Calculated properties

AlB2 (aluminum diboride) in P6/mmm, point defect Mn_Al, 1-in-24 replacement
functional: WC
density of states N(E) averaged over approximately EF ± 0.4 eV: 0.140 states/eV per atom
spin polarisation near the Fermi level: 4.81 %
total magnetic moment per cell: 2.091 Bohr magnetons
maximum atom-resolved spin moment: 1.945 Bohr magnetons

Sn3Si6C in Imm2
functional: r2SCAN+D3(BJ)
density of states N(E) averaged over approximately EF ± 0.2 eV: 0.119 states/eV per atom

Ga3AlSe2S2Te2 in P1
functional: SevenNet-0 (machine-learned potential)
mean atomic volume: 29 Å^3/atom

ThFr2I6(0001) surface in P-3m1, 13.7 Å thick layer
functional: HSE06
specific surface energy: 0.0 J m-2